ωB97X-D3(BJ) run on gaseous Rh(CO)4 finished: magnitude of the dipole moment = 0.00 D
scalar-relativistic r2SCAN run on oxygen–phosphorus neutral-atom pair in isolation, pair potential normalized to the Coulomb repulsion of the bare nuclei, lowest electronic state obtained (remark: not checked against measurements) finished: ratio of the interatomic potential to the unscreened nuclear Coulomb repulsion at 0.35 Å = 0.167, ratio of the interatomic potential to the unscreened nuclear Coulomb repulsion at 0.4 Å = 0.135, ratio of the interatomic potential to the unscreened nuclear Coulomb repulsion at 0.45 Å = 0.111, ratio of the interatomic potential to the unscreened nuclear Coulomb repulsion at 0.5 Å = 0.0930, ratio of the interatomic potential to the unscreened nuclear Coulomb repulsion at 0.6 Å = 0.0682, ratio of the interatomic potential to the unscreened nuclear Coulomb repulsion at 0.7 Å = 0.0496
DFT-r2SCAN run on (103) TB in monoclinic HfO2 (remark: not checked against measurements) finished: W_sep (perfect crystal, cleaved on the boundary planes) = 4.38 J m-2
CCSD(T)//ωB97X-D3(BJ) run on gas-phase proton-transfer reaction InCl3 + HCOOH → In(HCOO)Cl2 + HCl (remark: the same calculation in ωB97M-V missed its lab check on activation energies; the saddle lies below the separated products; its basis overbinds saddles with such heavy atoms, so the barrier is probably too low) finished: enthalpy of the singlet transition state relative to the separated reactants at 298 K = -14.5 kJ/mol
harmonic transition-state theory on rev-vdW-DF2 run on CH3C(C)CH* → CH3CC* + CH* on Al-terminated γ-TiAl(110) (remark: this method missed its lab check on barriers) finished: log10(k_1/s⁻¹), forward step, T = 200 °C = 8.1, log10(k_1/s⁻¹), forward step, T = 300 °C = 8.9, log10(k_1/s⁻¹), forward step, T = 400 °C = 9.4, log10 of the reverse rate coefficient in s⁻¹ per surface site at 300 °C, for unit coverages of the reacting species = 4.6
DFT-HSE06 run on 4H-SiC [P63mc], Fe on Si's site, 4H polytype, charge -2, spin 2, on the hexagonal site of Si, about Cs symmetry, nucleus: C with 3 Si at 1.81 to 1.82 Å and 1 Fe at 2.05 Å, 2.05 Å from the atom with the most spin (remark: sensitive to the k-mesh) finished: ¹³C Fermi contact term a = -2.37 MHz, b(¹³C) (where A∥ = a + 2b) = 1.30 MHz, atomic spin population (Voronoi partitioning) = 0.034 electrons, site-projected net spin of s character (PAW sphere) = -0.002 electrons
DFT-PBEsol run on Mg-Hf co-doped wurtzite Al0.75Sc0.25N with 8.33% Mg and 8.33% Hf on the cation sites, zero stress, one Al28Sc12Hf4Mg4N48 special quasirandom structure (SQS), single-domain (remark: not checked against measurements) finished: C11 = 280 GPa, C12 = 145 GPa, C13 = 132 GPa, C33 = 163 GPa, C44 = 95 GPa
PBEsol ΔSCF on r2SCAN+rVV10 geometries run on TiN(100) (clean surface), Si atom (bonded to 2 N and 2 C) of intact adsorbed SiMe2(NMe2)2, θ = 0.86 nm⁻² (remark: its lab check passed, but had no case like this; the hole is probably overscreened in this small cell) finished: Si 2p3/2 BE (vs. E_F, one-point calibration to experiment) = 102.90 eV
DFT-r2SCAN run on underdense amorphous InGaZnO4 of density 5.53 g/cm³, Ga atom (bonded to 4 O; 3.02 Å from the defect) at interstitial H (charge +1; as a hydroxyl; nearest metals In at 2.6 Å, In at 2.6 Å, Zn at 2.8 Å, Ga at 3.0 Å and Ga at 3.0 Å) (remark: such values missed their lab check; a learned potential made the glass) finished: ⁷¹Ga NMR quadrupolar coupling parameter C_Q = 18.9 MHz, asymmetry η_Q of the quadrupole coupling tensor = 0.72
r2SCAN+rVV10 run on Si(100)-(2×1), with one OH and one H on each dimer, and every OH on the same side of the row, reaction O-H* + GaMe3 → O-GaMe2* + CH4 (first ligand exchange), 1.18 nm² cell (remark: not checked against measurements) finished: ΔE_ads before reaction (negative if bound) = -0.90 eV, overall reaction energy, from separated reactants to separated products = -1.68 eV, E_rxn with the gaseous product still adsorbed, relative to the separated reactants = -1.56 eV
RPBE run on Pd2In3 [P-3m1, #164] (remark: not checked against measurements) finished: Sharvin conductance per unit area through the (0001) plane = 0.393 ×10¹⁵ S/m², Sharvin conductance per unit area through the (10-10) plane = 0.515 ×10¹⁵ S/m², Sharvin conductance per unit area through the (11-20) plane = 0.503 ×10¹⁵ S/m², Sharvin conductance per unit area through the (10-11) plane = 0.494 ×10¹⁵ S/m², orientation-averaged ballistic conductance per unit area = 0.485 ×10¹⁵ S/m²
r2SCAN-D4/SMD//B3LYP-D4 with no outer waters and a literature proton hydration energy run on loss of H⁺ from [NbO(OH)2(H2O)3]⁺ to give [NbO(OH)3(H2O)2] in water (remark: the same calculation in ωB97M-V/SMD missed its lab check; the method's mean absolute error on like measurements is 4.0 log units) finished: pK_a at 25 °C = -0.4
ωB97M-V//ωB97X-D3(BJ) run on gas-phase ion-pair formation e⁻ + α-terpinene → C10H15⁺ (SMILES C[C](C)C1=CC=C(C)CC1) + H⁻ + e⁻, parent molecule: 1-isopropyl-4-methyl-1,3-cyclohexadiene (remark: not checked against measurements) finished: thermochemical onset at 0 K = 8.60 eV
r2SCAN+rVV10 run on a single Mo adatom on two layers of pseudomorphic Mo on W(110) (remark: this method missed its lab check on metal adatoms; the added element's arrangement is assumed) finished: adatom adsorption energy E_ads (gas-phase atom as zero, negative if bound) = -4.788 eV
B2GP-PLYP-D3(BJ)//ωB97X-D3(BJ) run on gas-phase electron-impact dissociative ionization SiCl(NH2) + e⁻ → Cl⁺ + Si(NH2) + 2e⁻ (remark: not checked against measurements) finished: thermochemical onset at 0 K = 17.34 eV
r2SCAN+rVV10//rev-vdW-DF2 run on Si2Cl6 on the Si/Ti-terminated (0001) surface of Ti5Si3 (remark: the same calculation in rev-vdW-DF2 missed its lab check; run without spin, with rev-vdW-DF2's change with spin added; the program warned about an electronic state; some starts fell apart, so it may be short-lived) finished: adsorption energy, with more negative values meaning stronger binding = -1.15 eV, formation energy (gas-phase references: HCl, SiH4, H2) = -6.07 eV
rev-vdW-DF2//r2SCAN+rVV10 run on InCl3 adsorbed on α-cristobalite SiO2(101) with 4.9 single silanols per nm², coverage 0.61 per nm², intact (remark: the same calculation in r2SCAN+rVV10 missed its lab check; counts from the monomer, though the vapour can be largely dimers) finished: E_ad (negative values indicate attraction to the surface) = -1.12 eV
r2SCAN+rVV10 run on one Y atom on suspended graphene containing a single C vacancy, at the transition state for crossing the sheet finished: perpendicular distance from the mid-plane of the sheet = 0.13 angstrom, Bader charge on the Y atom = 1.99 e, r_min(Y–C) = 2.24 angstrom, sheet deformation energy = 8.21 eV
RPBE ΔSCF on r2SCAN+rVV10 geometries run on Ru(0001) with a quarter monolayer of atomic oxygen adsorbed at hcp hollows in a (2×2) arrangement, O atom (bonded to O, and to 2 Ru of the surface) of intact adsorbed O2, θ = 0.99 nm⁻² (remark: at best metastable, as a reacted form is lower) finished: O 1s BE (vs. E_F, one-point calibration to experiment) = 531.24 eV
r2SCAN+rVV10//rev-vdW-DF2 run on the reaction SiCl3N(CH3)2* → SiCl2N(CH3)2* + Cl* on Si-terminated TiSi(210) (axes b < c < a) (remark: the same calculation in rev-vdW-DF2 missed its lab check) finished: forward barrier E_a,fwd, referenced to the adsorbed reactant = 0.35 eV, transition-state energy relative to the gas-phase reactant = -0.56 eV
r2SCAN+rVV10 run on antipolar Pbca-HfO2 with 18.8% of the host cations replaced by antimony and 4.69% of the oxygen sites left vacant to compensate, zero stress, one Hf26Sb6O61 special quasirandom structure (SQS) (remark: a more distorted form of the stress-free antipolar phase is lower) finished: Bader charge of Sb (average) = 1.99 e, Bader charge of Hf (average) = 2.72 e, Bader charge of O (average) = -1.36 e
r2SCAN ΔSCF on r2SCAN+rVV10 geometries run on clean Mo(110) surface, C atom (in C4H10AlO; bonded to 3 H and Al) of reacted AlMe2(OiPr) (split into C4H10AlO (on Mo) and CH3 (on Mo)), θ = 0.89 nm⁻² (remark: its lab check passed, but had no case like this; other products may be lower; the hole is probably overscreened in this small cell; a charge-transfer final state, so the main line may lie higher) finished: C 1s BE (vs. E_F, one-point calibration to experiment) = 283.76 eV
DFT-r2SCAN run on Ta5N6 [P6_3/mcm, #193], Cu_N defect finished: Bader charge on Cu = 0.06 e, magnetic moment on the Cu atom = 0.0 Bohr magnetons, relaxation volume = 3.1 Å3, shortest copper-nitrogen distance = 2.16 angstrom, shortest copper-tantalum distance = 2.58 angstrom
r2SCAN with semicore states run on amorphous In-Ga-Zn oxide (In:Ga:Zn = 1:3:2), Zn atom (bonded to 4 O at 1.92 to 2.03 Å), defect-free, quenched sample 2 (remark: such values missed their lab check; a learned potential made the glass) finished: ⁶⁷Zn quadrupole coupling constant (C_Q) = 24.6 MHz